C10H8ClN3O4 (space group P-1) | r2SCAN+rVV10 shifted to the HSE06 gap | a-axis refractive index at 589 nm 1.52 | refractive index at 589 nm for light polarized nearly perpendicular to the ab plane 2.06 | refractive index for 589 nm light polarised at an angle of 25° to the b-axis 2.51
LiPbGaF6 (space group P312) | r2SCAN shifted to the HSE06 gap with spin–orbit coupling | n_o(589 nm) 1.60 | refractive index n_c at 589 nm 1.62
SrAu2(SO4)4 (space group C2/c) | r2SCAN shifted to the HSE06 gap | index of refraction at 589 nm for light polarized perpendicular to the ab-plane 1.63 | a-axis refractive index at 589 nm 1.89 | b-axis refractive index at 589 nm 1.95
CaZrTi2O7 (space group C2) | r2SCAN shifted to the HSE06 gap | b-axis refractive index at 589 nm 1.98 | refractive index at 589 nm for light polarized nearly perpendicular to the ab plane 1.99 | refractive index at 589 nm in a direction 5° from the a axis 2.02
fergusonite CeNbO4 | r2SCAN+U shifted to the HSE06 gap | b-axis refractive index at 589 nm 2.08 | refractive index at 589 nm nearly normal to the bc plane 2.11 | refractive index (589 nm, 6° from c) 2.16
NH4FrF2 (space group Pnma) | r2SCAN shifted to the HSE06 gap | a-axis refractive index at 589 nm 1.50 | b-axis refractive index at 589 nm 1.51 | refractive index n_c at 589 nm 1.51
CsTlPuO4 (space group Imma) | r2SCAN shifted to the HSE06 gap | a-axis refractive index at 589 nm 2.94 | b-axis refractive index at 589 nm 1.96 | refractive index n_c at 589 nm 2.18
Ca2PbUS6 (space group R3) | r2SCAN+rVV10 shifted to the HSE06 gap | n_o(589 nm) 3.43 | refractive index n_c at 589 nm 3.21
K3NbO2S2 (space group Fmm2) | r2SCAN+rVV10 shifted to the HSE06 gap | a-axis refractive index at 589 nm 1.85 | b-axis refractive index at 589 nm 2.02 | refractive index n_c at 589 nm 1.91
Ba4Lu6O13 (space group Iba2) | r2SCAN shifted to the HSE06 gap | a-axis refractive index at 589 nm 1.94 | b-axis refractive index at 589 nm 1.98 | refractive index n_c at 589 nm 1.96
KB4O6F (space group Cc) | r2SCAN shifted to the HSE06 gap | refractive index at 589 nm for light polarized nearly perpendicular to the ab plane 1.44 | b-axis refractive index at 589 nm 1.54 | refractive index at 589 nm in a direction 7° from the a axis 1.54
W2MoSe4S2 (space group P3m1) | r2SCAN shifted to the HSE06 gap with spin–orbit coupling | n_o(589 nm) 4.61 | refractive index n_c at 589 nm 3.17
Ag7AlF12 (space group P-1) | r2SCAN shifted to the HSE06 gap | refractive index at 589 nm in a direction 38° from the a axis 1.22 | refractive index for 589 nm light polarised at an angle of 26° to the b-axis 1.13 | refractive index (589 nm, 17° from c) 1.66
C4H8CuO6 (space group P-1) | r2SCAN+rVV10 shifted to the HSE06 gap | refractive index at 589 nm in a direction 4° from the a axis 1.57 | refractive index at 589 nm for light polarized nearly perpendicular to the ab plane 1.58 | refractive index for 589 nm light polarised at an angle of 15° to the b-axis 1.62
C6H8N2O2S (space group P-1) | r2SCAN+rVV10 shifted to the HSE06 gap | refractive index for 589 nm light polarised at an angle of 15° to the b-axis 1.57 | refractive index at 589 nm in a direction 36° from the a axis 1.82 | refractive index (589 nm, 28° from c) 2.03
KAm(NH2)4 (space group C2/c) | r2SCAN shifted to the HSE06 gap | refractive index at 589 nm nearly normal to the bc plane 1.66 | b-axis refractive index at 589 nm 1.75 | refractive index (589 nm, 10° from c) 1.86